First-principles data

## Al2TeO6 [#65]
PBE results
atomic volume: 10 Å^3/atom